- Ge$_6$SiC in P3m1, $\mathrm{In_{Ge}}$ (site 3 of 6), 1 out of 24: DFT-PBE (remark: doubtful: it includes the strain energy of another functional's geometry) substitution energy 0.9 eV
- luzonite-type Ga$_3$InN$_4$, $\mathrm{Zn_{In}}$, 1 out of 4: DFT-PBEsol (remark: doubtful: it includes the strain energy of another functional's geometry) substitution energy 0.7 eV
- ZnGeP2 in P-4m2, Si substituting for P, 1 in 16: DFT (r2SCAN) (remark: doubtful: it includes the strain energy of another functional's geometry) substitution energy 1.5 eV
- InGaAlAs3 in P1, Ge substituting for Al (site 1 of 2), 1 in 4: DFT-PBE substitution energy 1.3 eV